Simulation summary

Q: What does RPBE give for purple plague (AuAl₂) in Fm-3m (fluorite, sheared on the (001) plane in the [100] direction, all other stresses relaxed to zero) (remark: the structure may change to another form before the highest stress)?
A: The τ_true at shear strain γ = 14.9% is 3.84 GPa, the τ_true at shear strain γ = 15.8% is 3.89 GPa, the τ_true at shear strain γ = 17.5% is 4.09 GPa, the τ_true at shear strain γ = 18.4% is 4.08 GPa, the τ_true at shear strain γ = 19.2% is 3.94 GPa and the τ_true at shear strain γ = 21% is 3.62 GPa.

Q: What does transition-state theory on optB88-vdW//r²SCAN+rVV10 give for the reaction Ru(tmm)(CO)3 → Ru(tmm)(CO)2* + CO* (Ru(tmm)(CO)3 = tricarbonyl(trimethylenemethane)ruthenium) at a full inhibitor layer of aniline (bound by aniline → C6H6N* + ½ H2; 1.9 per nm²), less one molecule per cell, on clean ruthenium (0001) surface (at a gas pressure of 10 Pa, in a 1.57 nm² simulation cell) (remark: not checked against measurements; with estimated vibrations)?
A: The Arrhenius parameter Ea for the rate constant from the adsorbed state at 250 °C is 0.04 eV, the log10 of the rate constant from the adsorbed state in s⁻¹ at 250 °C is 12.7, the common logarithm of the rate coefficient for the reverse process (per second) at 250 °C is 10.8 and the log10 of the site-normalized forward reaction rate in s⁻¹ at 250 °C, treating the reaction as irreversible is 4.2.

Q: What does ωB97M-V//ωB97X-D3(BJ) give for the gas-phase dissociation WI6⁻ → WI5⁻ + I (remark: not checked against measurements; far from the other functionals)?
A: The E_diss at 0 K is 0.90 eV.

Q: What does HSE06 ΔSCF give for a Si atom (bonded to 1 H at 1.48 Å and 3 C at 1.86 to 1.88 Å; bonded to the added H; 0.9 Å into the 4H-SiC from the interface at the Si face (0001) of 4H-SiC) at interstitial H (charge 0; spin moment 1 μB; 0.6 Å into the amorphous SiO2 from the interface at the Si face (0001) of 4H-SiC) in a stack of SiO2 on the polar faces of 4H-SiC (remark: atoms' shifts narrowly missed their lab check; one small model of the interface; the mean of any spin-split line; the frozen core made Si's shifts 12% too large in test molecules)?
A: The Si 2p XPS chemical shift from the mean binding energy in the defect-free 4H-SiC interior is -0.28 eV.

Task: estimate the r²SCAN+rVV10//rev-vdW-DF2 result for the splitting of surface-bound TiF₂ into surface-bound TiF and one fluorine adatom on the silicon/titanium-terminated (131) face of C54 TiSi₂ (a-axis shortest, c-axis longest) (remark: the same calculation in rev-vdW-DF2 missed its lab check; the saddle has no imaginary mode on a rigid slab; the surface itself rearranges).
Answer: Ea from the adsorbed reactant 1.09 eV

Q: What does r²SCAN+rVV10 give for W(CO)₆ on clean Ir(111) (non-dissociative adsorption, θ = 0.98 nm⁻²) (remark: at best metastable, as a reacted form is lower in r2SCAN+rVV10)?
A: The shortest O(adsorbate)-Ir(surface) bond length is 2.22 Å, the shortest C(adsorbate)-Ir(surface) bond length is 1.94 Å, the largest adsorption-induced change in W-C bond length is 0.127 Å and the largest adsorption-induced change in C-O bond length is 0.082 Å.

Task: estimate the CCSD(T)//ωB97X-D3(BJ) result for the gas-phase dissociative electron attachment e⁻ + TaFCl3 → TaCl3⁻ + F (remark: not checked against measurements; a ground state's spin is unsure).
Answer: thermodynamic threshold (T = 0 K) 4.50 eV

Q: What does r²SCAN give for an In atom (neighbours O at 2.06, 2.13, 2.14, 2.14 and 2.31 Å; nearest metal Zn at 2.96 Å; 2.16 Å from the defect) at an O vacancy (charge +1; the missing O was bonded to 3 In; nearest metals In at 2.1 Å, In at 2.2 Å, In at 2.3 Å, Zn at 2.9 Å and Ga at 3.4 Å) in amorphous InGaZnO₄ quenched at 3 K/ps (remark: a learned potential made the glass; this form is never the stable one in HSE06)?
A: The l = 0 component of the spin population in the atom's PAW augmentation sphere is 0.022 electrons, the p spin population ρp inside the atom's PAW sphere is 0.022 electrons and the d component of the site-projected spin magnetisation (PAW sphere) is 0.010 electrons.

Q: What does r²SCAN+rVV10 give for a slab model of the orthorhombic Pca21 ZrO₂ (010) surface (free-standing, 6 cation layers) (polar axis: c, biaxial strain: +1.5%, adsorbates: none) (remark: not checked against measurements; it may have no barrier to the lower form; only metastable; the k-mesh can miss a band edge)?
A: The bulk-referenced electron affinity (average of the two surfaces) is 3.48 eV.

Q: What does r²SCAN give for an O atom (bonded to 1 In and 2 Ga; to 1 In, 2 Ga and 1 Zn without the defect; 2.38 Å from the defect) at an O vacancy (charge +2; the missing O was bonded to 1 Ga and 3 Zn; nearest metals Zn at 2.1 Å, Zn at 2.4 Å, Ga at 2.5 Å, Ga at 2.9 Å and Zn at 3.2 Å) in amorphous 1:3:6 indium-gallium-zinc oxide (remark: such values missed their lab check; a learned potential made the glass; the structure isn't a minimum in HSE06; includes a lasting rearrangement of the glass)?
A: The ¹⁷O C_Q is 4.70 MHz and the EFG asymmetry parameter η is 0.76.

Q: What does scalar-relativistic Hartree-Fock give for the Pd–Pd pair (neutral atoms, isolated) (lowest potential curve found, separated-atom asymptote set to zero) (remark: not checked against measurements)?
A: The V(r = 0.8 Å) is 573.0 eV, the V(r = 0.9 Å) is 342.5 eV, the V(r = 1 Å) is 213.3 eV, the V(r = 1.1 Å) is 137.2 eV, the V(r = 1.2 Å) is 88.81 eV and the V(r = 1.3 Å) is 58.57 eV.

Task: estimate the RPBE result for Al_Ta-V_Ta pair in tantalum trialuminide (Al₃Ta) in I4/mmm (D0_22 structure) (remark: not checked against measurements).
Answer: E_bind (Ta vacancy and Al on Ta's site, > 0 is attractive) 0.14 eV

Task: estimate the r²SCAN+rVV10 result for Ce-doped monoclinic Hf₀.₅Zr₀.₅O₂ (P21/c) with 12.5% of cation sites substituted (coherent with the (001) plane of the polar phase at -2% biaxial strain, in its own most stable orientation, one SQS supercell (Hf₁₄Zr₁₄Ce₄O₆₄)) (remark: the monoclinic phase is strongly distorted).
Answer: Z*(Ce), mean 5.46 e, Z*(Hf), mean 5.27 e, Z*(Zr), mean 5.35 e and Z*(O), mean -2.66 e

Task: estimate the B2GP-PLYP-D3(BJ)//ωB97X-D3(BJ) result for the polar dissociation of an isolated SnOBr₂ molecule by electron impact to isomerized SnOBr⁺ and Br⁻ (remark: not checked against measurements).
Answer: thermodynamic threshold (T = 0 K) 7.44 eV

Q: What does r²SCAN+rVV10 give for an antiparallel bilayer of WS2 on MoS2 with its upper layer shifted 5/6 of the cell's long diagonal from AbA AcA stacking (sites lettered from the bottom, anions in capitals, strained to a common lattice, AbA BaB is at 1/3) (remark: not checked against measurements)?
A: The energy relative to AbA BaB stacking is 46.09 meV per unit cell, the van der Waals gap (distance between facing atomic planes) is 3.471 Å and the electrostatic potential difference (vacuum above minus vacuum below) is 19.7 mV.

Task: estimate the PBEsol + transition-state theory with r²SCAN vibrations result for Al₅W in P6₃22 (Al-rich by 0.2 at.%) (remark: the same calculation in r2SCAN missed its lab check on diffusion in compounds; a lower path may exist).
Answer: activation energy for net-transport (non-tracer) diffusion of W in the basal plane at 300 °C 4.93 eV, common logarithm of the basal-plane net-transport diffusivity (not the tracer value) of tungsten in cm²/s at 100 °C -68.8, common logarithm of the basal-plane net-transport diffusivity (not the tracer value) of tungsten in cm²/s at 300 °C -45.5 and common logarithm of the basal-plane net-transport diffusivity (not the tracer value) of tungsten in cm²/s at 400 °C -39.1

Q: What does HSE give for Ta2Be in I4/mcm (r2SCAN structure)?
A: The ballistic conductance per unit area across the (001) plane is 0.635 ×10¹⁵ S/m², the ballistic conductance per unit area across the (100) plane is 0.493 ×10¹⁵ S/m², the ballistic conductance per unit area across the (110) plane is 0.508 ×10¹⁵ S/m², the ballistic conductance per unit area across the (101) plane is 0.612 ×10¹⁵ S/m² and the ballistic conductance per unit area across the (111) plane is 0.592 ×10¹⁵ S/m².

Q: What does HSE give for Sb substituting for N in beta-silicon nitride in P6₃/m (charge -3, spin 1/2, on the N site with 3 Si at a mean 1.74 Å, about C1 symmetry, nucleus: Si with 4 N at 1.71 to 1.82 Å, 2.69 Å from the atom with the most spin) (remark: this charge is never the stable one)?
A: The integrated spin magnetization in the atom's Voronoi volume is 0.051 electrons, the local s-channel spin population (PAW-sphere projection) is 0.001 electrons, the p contribution to the site's PAW-sphere spin magnetisation is 0.009 electrons and the Nd↑ − Nd↓ in the atom's PAW sphere is 0.008 electrons.

Q: What does LDA on r²SCAN+rVV10 geometries give for an La_Hf + V_O complex at the (010)-plane 180° domain wall in Pca2₁ orthorhombic HfO₂ (wall without tetragonal-mode reversal or polar-layer shift, moving with O kept inside its metal tetrahedron, one q = +1 complex per 53 Å² of wall, located at (0, 0, 0) and (-0.25, -0.25, -0.25) in the non-polar parent cell, 3-fold O site) (remark: not checked against measurements)?
A: The barrier to domain-wall motion in the defect-free reference, same wall area is 0.191 eV.

Task: estimate the GGA-PBEsol result for O-deficient, Mg-doped monoclinic ZrO₂ (P21/c), 3.12% of cation sites holding Mg and 1.56% of O sites empty for charge neutrality (coherent with the (001) plane of the polar phase at +2% biaxial strain, in its own most stable orientation, one SQS supercell (Zr₃₁MgO₆₃)) (remark: not checked against measurements).
Answer: pseudocubic lattice parameter, shortest axis 5.146 Å, middle pseudocubic lattice parameter 5.150 Å and longest pseudocubic lattice constant 5.353 Å

Task: estimate the HISS result for a complex of a substitutional Pd dopant and an interstitial H atom in silicon-I (total spin moment of 1 μB in the 0 charge state and 0 μB in the -1 charge state) (remark: the spin is unsure; a lower electronic state was found; one vibration describes it poorly; other motions may carry the capture; such barriers missed their lab check, and real ones can be far lower).
Answer: Marcus-theory energy barrier to electron capture, initial charge 0 0.04 eV

Q: What does PBE0-D3(BJ) give for gaseous P(NHtBu)3?
A: The dipole moment of the molecule, μ is 0.18 D, the HOMO level is -5.26 eV, the calculated HOMO–LUMO gap is 5.02 eV, the zero point energy is 1095.1 kJ mol⁻¹, the S°(298 K) is 608 J/(mol K) and the harmonic IR peak position of the most intense band is 1258 cm-1.

Task: estimate the DLPNO-CCSD(T)/CBS//B3LYP-D4 plus ωB97M-V/SMD solvation with no outer waters result for the aqueous half-reaction [PtCl(OH)3(H2O)2] + 2 H⁺ + 2 e⁻ ⇌ [PtCl(OH)(H2O)2] + 2 H2O (remark: the same calculation in ωB97M-V/SMD missed its lab check; the method's mean absolute error on like measurements is 0.29 V).
Answer: standard electrode potential relative to the standard hydrogen electrode (SHE) 1.13 V

Task: estimate the HSE result for a complex of C substituting for O and Si substituting for Hf in baddeleyite-type hafnium oxide (charge +1, spin 1/2, on the O site with 4 Hf at a mean 2.20 Å, about C1 symmetry, nucleus: Si with 3 O at 1.64 to 1.67 Å and 1 C at 1.85 Å, part of the defect, 1.85 Å from the atom with the most spin) (remark: this charge is never the stable one; the isotropic part lacks core polarization).
Answer: isotropic hyperfine interaction with the ²⁹Si nucleus 42.1 MHz and ²⁹Si dipolar hyperfine coupling T (A∥ = a_iso + 2T) -3.33 MHz